Calculated properties

r2SCAN+rVV10 gives an indium adatom on zinc (0001) a distance to the nearest Zn atom (at the easiest hop's saddle) of 2.85 Å, a height above the clean surface's outermost atom (at the easiest hop's saddle) of 2.35 Å, a Bader charge (at the easiest hop's saddle) of 0.29 e and a magnitude of its Hirshfeld spin moment (at the easiest hop's saddle) of 0.00 μB.